Simulation summary

PET-OMat-S (machine-learned potential) predicts that Co3PtNi2 in #12 has a Hill shear modulus of 94.46 GPa, an E_Hill of 241.3 GPa, a Poisson's ratio νH in the Hill approximation of 0.277, a longitudinal sound speed in the polycrystalline material of 5.161 km/s, a transverse sound velocity vt of the polycrystalline aggregate of 2.865 km/s and a Debye characteristic temperature from elastic data of 417.7 K.

r2SCAN+D3(BJ)-ATM gives a 2D form of Ga4TeSeS2 in #6 (2-layer-thick film) a cleavage energy of 0.20 J m⁻².

PBEsol gives Mg4Pt2Ag in #166 a density of electronic states g(E) within roughly 0.4 eV on either side of the Fermi level of 0.341 states/eV per atom.

PET-OMat-S (machine-learned potential) predicts that Mg4Zr4Pd3AuIn4 in #215 has a Hill shear modulus of 26.00 GPa, an E_Hill of 71.21 GPa, a highest zone-center phonon frequency of the computed cell of 245.4 cm^-1, an energy of mixing ΔE_mix (reference states: MgZrPdIn and MgZrAuIn, both in space group F-43m) of -3.479 meV per atom, a Poisson's ratio νH in the Hill approximation of 0.369 and a longitudinal sound speed in the polycrystalline material of 4.091 km/s.